| Crystal | Space group | System | Functional | Magnetic moment [μB/atom] | experiment |
|---|---|---|---|---|---|
| bcc elemental iron | - | - | PBEsol | 2.08 | saturation moment per atom 2.22 μB (from saturation magnetisation) |
| La2AlFeO6 | P4/mmm | - | PBE | 0.15 | - |
| cobalt metal | - | slab cut parallel to the (0001) plane, about 8 Å thick | RPBE | 1.71 | - |
| Co3Pd2 | C2/m | (001) surface, 8.2 Å film | PBEsol | 1.24 | - |